DFT results

Na8Tl2ClF7Br2 (Pm) by DFT-PBEsol => mean atomic volume 17.7 Å^3/atom
M'-yttrium tantalate(0 1 0) slab, 16.3 Å film by DFT-PBEsol => electron affinity (EA) 3.57 eV
FeSe (ferrous selenide) (P4/nmm), Sb substituting for Se, 12.5% Sb by DFT-PBE (remark: doubtful) => density of states within about 0.4 eV of the Fermi energy 0.923 states/eV per atom
iron boride Fe4B3 (C2/c) by DFT (r2SCAN) => density of states within about 0.4 eV of the Fermi energy 0.474 states/eV per atom, spin polarization P close to the Fermi level -27.45 %, largest local magnetic moment (spin contribution) 2.322 μB
zirconium titanium niobium nitride ZrTiNbN3 (Imm2), (0 1 0) facet, 8.9 Å film by PET-OMAD-S (machine-learned potential) => E_surf 1.24 J m⁻²
wulfenite (lead(II) molybdate) (I4_1/a), (0 0 1) facet, 12.0 Å film by B3LYP => electron affinity (EA) 3.88 eV
InTaO2S2 (Cmmm) by SevenNet-l3i5 (machine-learned potential) => mean atomic volume 17.1 Å^3/atom
PtNiZn2 intermetallic (Pmmm) by DFT (r2SCAN) => density of states within about 0.2 eV of the Fermi energy 0.245 states/eV per atom
2H-WSSe, 2D slab, 1 layer by DFT (LDA) (remark: doubtful: it includes the strain energy of another functional's geometry) => formation energy per atom -0.76 eV atom⁻¹
InAsSb2Se2Te4 (Imm2) by DFT-PBEsol => average distance from As to its 6 nearest neighbors 2.912 Å
BiSb3Se2Te4(0 1 0) slab (Cm), 6.3 Å film by PET-OMAD-S (machine-learned potential) => E_surf 0.41 J m⁻²
ordered In1.5Ga0.5O3 (R3) by DFT (LDA) (remark: doubtful: it includes the strain energy of another functional's geometry) => ΔE_mix vs. R-3c In2O3 and R-3c Ga2O3 15.02 meV atom⁻¹
Cu4TiP2As2 (P4/mmm), neutral missing Ti atom, 36-atom cell by optB88-vdW => density of states within about 0.4 eV of the Fermi energy 0.393 states/eV per atom
corundum-type gallia, Ge substituting for Ga, 25% Ge by DFT-PBE (remark: doubtful) => net magnetic moment of the simulation cell (spin only) 0.396 μB, largest local magnetic moment (spin contribution) 0.131 μB
cadmium titanium tin oxide Cd2TiSnO6 (R3), neutral missing Cd atom (site 1 of 2), 40-atom cell by LAK => net magnetic moment of the simulation cell (spin only) 2 μB, largest local magnetic moment (spin contribution) 0.377 μB
wurtzite AlSb (P63mc), (10-10) surface, 15.0 Å film by DFT-PBEsol => electron affinity (EA) 3.92 eV [measured: AlSb (zincblende, F-43m): electron affinity = 3.65 eV]
CdGeBr2Cl4, sheet by DFT (r2SCAN) => ionisation energy 7.69 eV
InAlPAs (P3m1), (11-20) surface, 6.2 Å film by HSE06@PBE => computed VBM–CBM gap 1.47 eV
Au2ZnSiO4 (P-3m1) by PBE+D3(BJ) (remark: doubtful) => density of states within about 0.4 eV of the Fermi energy 0.551 states/eV per atom
MoSiC2 (P6_3mc) by DFT-PBEsol => density of states within about 0.2 eV of the Fermi energy 0.343 states/eV per atom
potassium lithium telluride KLiTe (P4/nmm), Co substituting for Li, under +1.5% of biaxial strain in the (001) plane, 12.5% Co by DFT-PBEsol => unit-cell parameter a 4.849 Å, c-axis length 7.478 Å, mean dopant–neighbour distance over the 4 closest atoms 2.714 Å, change in cell volume per atom -0.944 %
Ta2AsPO10 (C2) by DFT (r2SCAN) => ΔE_mix vs. C2/c TaPO5 and C2/c TaAsO5 4.191 meV atom⁻¹
ordered Sn0.5Si0.5O2(0 1 0) slab (Cmmm), 9.8 Å film by HSE06@PBE => computed min. direct gap 2.990 eV
Ca2NCl (calcium nitride chloride) (R-3m), Ge substituting for N, 1 in 7 by DFT-PBE => net magnetic moment of the simulation cell (spin only) 1 μB, largest local magnetic moment (spin contribution) 0.284 μB
ZnSiN2 (R3m), (11-20) surface, 9.2 Å film by DFT (LDA) => electron affinity (EA) 4.26 eV
Zn4Si3GeN8 (P1) by DFT (r2SCAN) => direction-averaged optical dielectric constant 4.774, n∞ (orientational average) 2.185
Hf3SeS5, sheet by DFT (r2SCAN) (remark: doubtful: it includes the strain energy of another functional's geometry) => ΔE_mix vs. isostructural 2D HfS2 and 2D HfSe2 -0.469 meV atom⁻¹
TaMoS4 (Pm), sheet, 1 layer by PBE+D3(BJ) => average nearest-neighbour interatomic distance 2.426 Å, geometric thickness (center to center of the outermost atoms) 3.134 Å, unit-cell parameter a 3.245 Å, unit-cell edge length b 5.626 Å
BiSbTe3 (Immm) by MACE-MPA-0 (machine-learned potential) (remark: doubtful: it relaxed to a cell whose proportions differ from the given one's by over 8%) => formation energy per atom -0.07 eV atom⁻¹
VPtNi intermetallic (Pmmm), (1 1 0) facet, 4.3 Å film by DFT-PBE => density of states within about 0.2 eV of the Fermi energy 0.754 states/eV per atom
TiSiO4 (Cmmm) by SCAN => computed VBM–CBM gap 1.56 eV
2H-tin(IV) sulfide, 2D slab, 4 layers by RPBE+D3(BJ) => electron affinity (EA) 5.41 eV [measured: SnS2 (P-3m1): electron affinity = 4.16 eV (single crystal, 300 K, slight surface contamination, possible band bending, XPS and IPES)]